First-principles data

rutile (titanium dioxide), manganese on the titanium site (Mn_Ti), q = -1, S = 2, near-D2h (mmm) point group by r²SCAN on HSE06 geometries -> net spin on all the Mn atoms 3.62 electrons, net spin on all the O atoms 0.10 electrons, net spin on all the Ti atoms 0.27 electrons
cubic diamond (carbon), pair made of substitutional tin and substitutional magnesium (Sn_C–Mg_C), charge +1, spin 1/2, about Cs symmetry, nucleus: C with 3 C at 1.49 to 1.61 Å, 1 Mg at 1.85 Å and 1 Sn at 2.31 Å, 3.09 Å from the atom with the most spin by DD-PBE0 on HSE06 geometries -> isotropic ¹³C hyperfine coupling a -9.88 MHz, axial ¹³C hyperfine coupling b (A∥ = a + 2b) -1.40 MHz, net spin on the atom (in its Voronoi cell) -0.011 electrons
the aqueous cleavage of the Ga-O bond of GaF2(H2O)-OGa(OH)2(H2O) (a cluster model of Ga2O3) by acid hydrolysis with H3O⁺, 3 further explicit waters, etchant at 1 mol/L, hydrolysis by PBE0-D3(BJ)/SMD//B3LYP-D4 (remark: this method missed its lab check; the metal has fewer neighbors than in many solids, so may react far more easily than its film; the metal may hold too few waters; ωB97M-V's barriers on metals are below measured ones; forms with a further bridge, which can be much lower, were left out) -> Gibbs energy barrier at 25 °C (largest rise from the reactants or any minimum reached first) 42.6 kJ/mol, log10 of the Eyring rate per bond in s⁻¹ (25 °C, 1 mol/L of etchant) 5.3
glassy MgAl2O4, one H2 molecule by r²SCAN on r²SCAN+rVV10 geometries (remark: not checked against measurements; a learned potential made the glass; in some cells a lower path may be missing) -> barrier to permeation (highest point of the easiest path through the glass, relative to the free gas, median over 5 cells) 1.96 eV, barrier to diffusion (highest point of the easiest path through the glass, relative to the lowest site, median over 5 cells) 1.66 eV
amorphous In-Zn oxide (In:Zn = 1:3), Zn atom (bonded to 4 O; to 3 O without the defect; 2.40 Å from the defect) at interstitial H (charge -1; as a hydroxyl; nearest metals Zn at 2.3 Å, Zn at 2.4 Å, Zn at 2.4 Å, In at 2.7 Å and Zn at 2.8 Å) by r2SCAN (remark: not checked against measurements; a learned potential made the glass; it may ionize in a larger cell; metals trap two of the electrons, and in HSE06 such forms are almost never as stable as charge +1; includes a lasting rearrangement of the glass; without the cell's charged background, about 0.2 eV higher per unit of positive charge; with the core hole its sign may differ) -> initial-state Zn 1s binding-energy shift (relative to its element's mean in the defect-free film) 0.05 eV, initial-state Zn 1s binding-energy shift (relative to the same atom without the defect) -0.77 eV
bare (11-20) face of 4H-SiC, C atom (bonded to 2 H, O and C) of intact adsorbed EtOH, adsorbed at an areal density of 0.93/nm² by r²SCAN ΔSCF on r²SCAN+rVV10 geometries (remark: at best metastable, as a reacted form is lower; less sure, as electrons probably drifted into a level that the hole pulls down) -> core-level C 1s binding energy (from the vacuum level of the adsorbate-free surface, calibrated to one measured line) 292.27 eV, core-level C 1s binding-energy shift (relative to the substrate's own line) 4.46 eV, final-state (screening) part of the C 1s shift (relative to the substrate's own line) 1.75 eV
restructured amorphous Si3N4 with fluorine and NH, one impact of a neutral 5 eV H atom, 0° incidence (along the normal), aimed 0.1 Å from the top Si atom, passing an F 0.6 Å above the top at 0.69 Å and an Si 0.8 Å below the top at 0.10 Å, slab temperature 0 K, depths from the uppermost host atom, positive into the slab by r²SCAN molecular dynamics (remark: the total energy wasn't well conserved; one trajectory, not a mean; a learned potential made the glass) -> gain in potential energy (at 14.6 fs) 0.72 eV, gain in potential energy (at 16.9 fs) 0.63 eV, gain in potential energy (at 24.1 fs) 3.85 eV, gain in potential energy (at 26.4 fs) 2.09 eV, gain in potential energy (at 36.7 fs) 0.73 eV, gain in potential energy (at 44.1 fs) 0.83 eV
wurtzite AlN in P63mc, Ta on Al's site, charge +1, 1 unpaired electron, no free-carrier scattering, 1e20 defects/cm³, averaged over directions by PBEsol (partly with r²SCAN force constants) + T-matrix and Boltzmann transport (remark: the same calculation in r2SCAN missed its lab check on dopants that give free carriers; leaves out scattering by the defect's spin or reorientation; from a small supercell, whose images affect the defect strongly; the force constants are rough; sensitive to a small gap between the defect's levels) -> lattice thermal conductivity at 300 K (with only the defect's mass change) 113 W/(m K)
intergranular diffusion of Co along the Σ5 (210)[001] symmetrical tilt boundary in fcc Cu by r2SCAN (remark: this method missed its lab check) -> energy of the substitutional Co above the most stable state of Co there 0.00 eV, energy of the pair of substitutional Co and a vacancy on Cu sites above the most stable state of Co there 0.42 eV, energy of the Co interstitial or interstitialcy above the most stable state of Co there 0.26 eV
ordered Hf0.5Zr0.5O2 in No. 7, pair made of titanium on the hafnium site and lanthanum on the zirconium site (Ti_Hf–La_Zr), polar orthorhombic phase, Hf and Zr in alternate (001) planes, charge 0, spin 1/2, about C1 symmetry, nucleus: La with 8 O at 2.31 to 2.82 Å, part of the defect, 4.44 Å from the atom with the most spin by PBEsol on HSE06 geometries (remark: a lower, rearranged state exists; the isotropic part lacks core polarization) -> isotropic ¹³⁹La hyperfine coupling a 43.2 MHz, axial ¹³⁹La hyperfine coupling b (A∥ = a + 2b) 30.7 MHz
cubic yttrium oxide in No. 206, pair made of silicon on the yttrium site and calcium on the yttrium site (Si_Y–Ca_Y), charge +1, C1 symmetry, local vibrational mode: the 2nd highest of 4, mainly a stretch of O-Si by r2SCAN (remark: its lab check passed, but had no case like this) -> isotope shift of the harmonic wavenumber (³⁰Si in place of ²⁸Si at the defect's Si) -9.6 cm-1, isotope shift of the harmonic wavenumber (¹⁸O in place of ¹⁶O at an O 1.68 Å from the defect's Si) -17.4 cm-1
lithium and silicon co-doped zinc blende AlN, 8.33 at.% Li and 16.7 at.% Si on the cation sublattice, no applied stress, one SQS realization with cell contents Al36Si8Li4N48 by LDA (remark: not checked against measurements) -> energy relative to the wurtzite phase 81.9 meV per formula unit